Simulation summary

1. CdAg4Ge2S7 in Cc, substitutional selenium on the germanium site (site 2 of 2), sublattice concentration 1/4: AM05 calculated widest gap in the density of states around EF 0.819 eV, calculated ε(lowest unoccupied) − ε(highest occupied) 0.819 eV